DFT results

r2SCAN with HSE06 band edges predicts that LuSi on Si(111), with segregated Te (remark: this method failed its lab check) has an electron barrier of 0.49 eV and a hole barrier of 0.63 eV. r2SCAN+rVV10 with HSE06 band edges gives C(0001) [P6_3/mmc]/Ca3AsN(110) [Pnma] (remark: this method failed a lab check: a barrier's change between two metals on one substrate) an electron barrier of 1.57 eV and a hole barrier of 0.06 eV.